DFT results

We ran LDA on SbAsOS$_2$ in No. 36 (remark: doubtful: it includes the strain energy of another functional's geometry) and found that its energy of mixing from As2OS2 and Sb2OS2 in the Cmc21 structure is 19.09 meV/atom.